Simulation summary

Compound; Symmetry; Case; Method; Remark; Result
Al4PAsSb2; No. 121; -; MACE-MPA-0 (machine-learned potential); -; Debye temperature from elastic constants 325.3 K
Y2Fe4Si3Ge; No. 38; +1.2% biaxial strain in the (001) plane; r²SCAN; -; "cell parameter a 5.678 Å; b-axis length 5.676 Å; c-axis lattice parameter 9.433 Å; mass per unit volume 6.096 g/cm3; mean nearest-neighbour distance 2.421 Å; shortest Si–X distance (X in the first shell) 2.245 Å"
Mn4S3Te; No. 8; -; PBEsol+DMFT; not the ground state; "largest paramagnetic-state d-shell local moment at long times 4.827 Bohr magnetons; largest instantaneous d-shell moment m_inst 4.845 Bohr magnetons"
Nb3C2As; No. 194; -; PET-OMat-S (machine-learned potential); -; "second-order elastic constant C44 153.7 GPa; ν_VRH 0.271; longitudinal wave velocity of the polycrystalline aggregate 6.982 km/s; transverse sound velocity vt of the polycrystalline aggregate 3.911 km/s; Debye temperature from elastic constants 544.3 K"
MgVO3; No. 63; -2% uniaxial strain along [001]; GGA-PBEsol; without LO-TO splitting; highest optical phonon frequency at Γ 979 cm⁻¹
HfZrSe2Te2; No. 164; -; DFT-LDA; -; V/N 25 Å^3/atom
TiPt2Se5Te; No. 8; -; PBEsol+DMFT; -; "largest paramagnetic-state d-shell local moment at long times 0.080 Bohr magnetons; largest instantaneous d-shell moment m_inst 1.483 Bohr magnetons"
Li3AgIn2Cl6; No. 5; -; r²SCAN; -; average electron effective mass 0.62 m_e
Hf8Fe3Ni; P422; -; GGA-PBEsol; -; V/N 18 Å^3/atom
YLu3C2F4; Cm; -; HSE; -; calculated bandgap 1.9 eV
Ca2Mg2SiGe; Pmc21; -; TASK; -; hole conductivity effective mass (directional harmonic mean) 0.294 m_e
IrCu2; No. 12; -; r²SCAN; without LO-TO splitting; highest optical phonon frequency at Γ 246 cm⁻¹
Mg3Nb2O8; No. 166; -; r²SCAN; -; "mass per unit volume 4.133 g/cm3; mean nearest-neighbour distance 1.907 Å; cell parameter a 6.089 Å; c-axis lattice parameter 14.52 Å; avg. distance from Nb to its 4 NNs 1.859 Å"
Hf2Pt2ZnHg; No. 12; -0.8% biaxial strain in the (001) plane; GGA-PBEsol; -; "density of states within about 0.2 eV of the Fermi energy 0.376 states/eV per atom; E_strained − E_unstrained 2.000 meV atom⁻¹; ⟨σ∥⟩ (tension positive) -2.276 GPa"
BiGaF6; R-3; +1% biaxial strain in the (11-20) plane, other dimensions held; DFT-LDA; -; calculated direct gap Eg,dir 4.881 eV
SrZrPd2; No. 123; -; HSE; doubtful: it includes the strain energy of another functional's geometry; ΔHf -0.7 eV per atom